Calculated properties

AgBiP2S6 [P-1]
functional: HSE06 + spin-orbit coupling
intrinsic carrier concentration n_i at T = 900 K: 1e+16 per cm³

ordered MgSn0.5Si0.5As2 [I-4, tetragonal]
functional: r2SCAN + spin-orbit coupling
intrinsic carrier concentration n_i at T = 900 K: 5.4e+15 per cm³

Cd5TeSe4 [P3m1]
functional: HSE06 + spin-orbit coupling
intrinsic carrier concentration n_i at T = 300 K: 3.4e+13 per cm³
intrinsic carrier concentration n_i at T = 600 K: 2.6e+16 per cm³
intrinsic carrier concentration n_i at T = 900 K: 3.1e+17 per cm³

Cs2SiAs2 [Ibam, orthorhombic]
functional: r2SCAN + spin-orbit coupling
intrinsic carrier concentration n_i at T = 900 K: 3.4e+16 per cm³

Au5Rb7O2 [Immm, orthorhombic]
functional: r2SCAN + spin-orbit coupling
remark: The undoped crystal's own electrons and holes change the coefficient by 10 μV/K or more up to 10¹⁸ per cm³ at 600 K and up to 10²⁰ at 900 K, and the second set's often at heavier doping and lower temperature too. Those values, of which some even have their sign reversed, hang on the gap, and on giving electrons and holes the same relaxation time. r2SCAN usually makes a gap too narrow
intrinsic carrier concentration n_i at T = 600 K: 1.3e+17 per cm³
intrinsic carrier concentration n_i at T = 900 K: 2.4e+18 per cm³

MgBiTeO6 [P-31c, trigonal]
functional: r2SCAN + spin-orbit coupling
remark: The undoped crystal's own electrons and holes change the coefficient by 10 μV/K or more up to 10²¹ per cm³ at 300 K, up to 10²¹ at 600 K and up to 10²¹ at 900 K, and the second set's often at heavier doping and lower temperature too. Those values hang on the overlap, and on giving electrons and holes the same relaxation time. r2SCAN can close a real gap. HSE06 gives these bands no gap
intrinsic carrier concentration n_i at T = 300 K: 5e+20 per cm³
intrinsic carrier concentration n_i at T = 600 K: 8e+20 per cm³
intrinsic carrier concentration n_i at T = 900 K: 1.1e+21 per cm³

MgCuLaSe3 [P21/m, monoclinic]
functional: HSE06 + spin-orbit coupling
intrinsic carrier concentration n_i at T = 900 K: 8.2e+15 per cm³

platinum sesquisulfide (Pt2S3) [R-3m, rhombohedral]
functional: HSE06 + spin-orbit coupling
intrinsic carrier concentration n_i at T = 300 K: 4.8e+21 per cm³
intrinsic carrier concentration n_i at T = 600 K: 4.8e+21 per cm³
intrinsic carrier concentration n_i at T = 900 K: 4.9e+21 per cm³

BaAg2Se2 [P-3m1]
functional: HSE06 + spin-orbit coupling
intrinsic carrier concentration n_i at T = 900 K: 2.1e+15 per cm³

LaP5 [P21/m]
functional: r2SCAN + spin-orbit coupling
remark: The undoped crystal's own electrons and holes change the coefficient by 10 μV/K or more up to 10¹⁸ per cm³ at 300 K, up to 10¹⁹ at 600 K and up to 10²⁰ at 900 K, and the second set's often at heavier doping and lower temperature too. Those values, of which some even have their sign reversed, hang on the gap, and on giving electrons and holes the same relaxation time. r2SCAN usually makes a gap too narrow. HSE06 gives these bands a gap of 0.61 eV
intrinsic carrier concentration n_i at T = 300 K: 8.3e+16 per cm³
intrinsic carrier concentration n_i at T = 600 K: 5e+18 per cm³
intrinsic carrier concentration n_i at T = 900 K: 2.6e+19 per cm³

CuNa2P [Cmcm, orthorhombic]
functional: r2SCAN + spin-orbit coupling
remark: The undoped crystal's own electrons and holes change the coefficient by 10 μV/K or more up to 10¹⁹ per cm³ at 900 K, and the second set's often at heavier doping and lower temperature too. Those values hang on the gap, and on giving electrons and holes the same relaxation time. r2SCAN usually makes a gap too narrow. HSE06 gives these bands a gap of 1.31 eV
intrinsic carrier concentration n_i at T = 600 K: 1.9e+16 per cm³
intrinsic carrier concentration n_i at T = 900 K: 6.3e+17 per cm³

AgBa2SbO6 [I4/m, tetragonal]
functional: r2SCAN + spin-orbit coupling
remark: The undoped crystal's own electrons and holes change the coefficient by 10 μV/K or more up to 10¹⁸ per cm³ at 600 K and up to 10²⁰ at 900 K, and the second set's often at heavier doping and lower temperature too. Those values, of which some even have their sign reversed, hang on the gap, and on giving electrons and holes the same relaxation time. r2SCAN usually makes a gap too narrow. HSE06 gives these bands a gap of 1.86 eV
intrinsic carrier concentration n_i at T = 600 K: 1.6e+17 per cm³
intrinsic carrier concentration n_i at T = 900 K: 6.6e+18 per cm³

ordered AlAs0.5P0.5 [P-4m2, tetragonal]
functional: HSE06 + spin-orbit coupling
intrinsic carrier concentration n_i at T = 900 K: 4.6e+14 per cm³

In3Y2LaTe6 [C2/m, monoclinic]
functional: HSE06 + spin-orbit coupling
intrinsic carrier concentration n_i at T = 300 K: 4.3e+16 per cm³
intrinsic carrier concentration n_i at T = 600 K: 1.8e+18 per cm³
intrinsic carrier concentration n_i at T = 900 K: 8.2e+18 per cm³

Bi4O4Se3 [Amm2]
functional: r2SCAN + spin-orbit coupling
remark: The undoped crystal's own electrons and holes change the coefficient by 10 μV/K or more up to 10¹⁹ per cm³ at 600 K and up to 10¹⁹ at 900 K, and the second set's often at heavier doping and lower temperature too. Those values hang on the gap, and on giving electrons and holes the same relaxation time. r2SCAN usually makes a gap too narrow. HSE06 gives these bands a gap of 0.71 eV
intrinsic carrier concentration n_i at T = 300 K: 1.6e+16 per cm³
intrinsic carrier concentration n_i at T = 600 K: 1.9e+18 per cm³
intrinsic carrier concentration n_i at T = 900 K: 1.2e+19 per cm³

ZrSe5 [Cmcm, orthorhombic]
functional: r2SCAN + spin-orbit coupling
remark: The undoped crystal's own electrons and holes change the coefficient by 10 μV/K or more up to 10¹⁸ per cm³ at 300 K, up to 10¹⁹ at 600 K and up to 10²⁰ at 900 K, and the second set's often at heavier doping and lower temperature too. Those values, of which some even have their sign reversed, hang on the gap, and on giving electrons and holes the same relaxation time. r2SCAN usually makes a gap too narrow. HSE06 gives these bands a gap of 0.19 eV
intrinsic carrier concentration n_i at T = 300 K: 6.5e+17 per cm³
intrinsic carrier concentration n_i at T = 600 K: 7.8e+18 per cm³
intrinsic carrier concentration n_i at T = 900 K: 2.4e+19 per cm³

molybdenum diphosphide (MoP2) [Cmc21, orthorhombic]
functional: r2SCAN + spin-orbit coupling
remark: The undoped crystal's own electrons and holes change the coefficient by 10 μV/K or more up to 10²¹ per cm³ at 300 K, up to 10²¹ at 600 K and up to 10²¹ at 900 K, and the second set's often at heavier doping and lower temperature too. Those values, of which some even have their sign reversed, hang on the overlap, and on giving electrons and holes the same relaxation time. r2SCAN can close a real gap. HSE06 gives these bands no gap
intrinsic carrier concentration n_i at T = 300 K: 1.2e+21 per cm³
intrinsic carrier concentration n_i at T = 600 K: 1.2e+21 per cm³
intrinsic carrier concentration n_i at T = 900 K: 1.3e+21 per cm³

ZrBa4N4 [P-1, triclinic]
functional: HSE06 + spin-orbit coupling
intrinsic carrier concentration n_i at T = 900 K: 1.9e+15 per cm³

Ca2Zn2P3 [C2/m]
functional: HSE06 + spin-orbit coupling
intrinsic carrier concentration n_i at T = 600 K: 6.6e+15 per cm³
intrinsic carrier concentration n_i at T = 900 K: 2.7e+17 per cm³

thorium oxyselenide (ThOSe) [P4/nmm, tetragonal]
functional: r2SCAN + spin-orbit coupling
remark: The undoped crystal's own electrons and holes change the coefficient by 10 μV/K or more up to 10¹⁸ per cm³ at 900 K, and the second set's often at heavier doping and lower temperature too. Those values hang on the gap, and on giving electrons and holes the same relaxation time. r2SCAN usually makes a gap too narrow. HSE06 gives these bands a gap of 1.36 eV
intrinsic carrier concentration n_i at T = 600 K: 1.4e+15 per cm³
intrinsic carrier concentration n_i at T = 900 K: 8.4e+16 per cm³

ordered Ba0.5Sr0.5Te2 [P4/nbm, tetragonal]
functional: HSE06 + spin-orbit coupling
intrinsic carrier concentration n_i at T = 600 K: 8.1e+15 per cm³
intrinsic carrier concentration n_i at T = 900 K: 3.6e+17 per cm³

InBiSe2 [C2/m, monoclinic]
functional: r2SCAN + spin-orbit coupling
remark: The undoped crystal's own electrons and holes change the coefficient by 10 μV/K or more up to 10²⁰ per cm³ at 300 K, up to 10²⁰ at 600 K and up to 10²⁰ at 900 K, and the second set's often at heavier doping and lower temperature too. Those values hang on the overlap, and on giving electrons and holes the same relaxation time. r2SCAN can close a real gap. HSE06 gives these bands no gap
intrinsic carrier concentration n_i at T = 300 K: 8.3e+19 per cm³
intrinsic carrier concentration n_i at T = 600 K: 9.8e+19 per cm³
intrinsic carrier concentration n_i at T = 900 K: 1.2e+20 per cm³

Cu2P7 [C2/m, monoclinic]
functional: HSE06 + spin-orbit coupling
intrinsic carrier concentration n_i at T = 600 K: 2e+14 per cm³
intrinsic carrier concentration n_i at T = 900 K: 2.9e+16 per cm³

Mg3LaAs3 [P63/mmc, hexagonal]
functional: HSE06 + spin-orbit coupling
intrinsic carrier concentration n_i at T = 600 K: 1.2e+15 per cm³
intrinsic carrier concentration n_i at T = 900 K: 1.1e+17 per cm³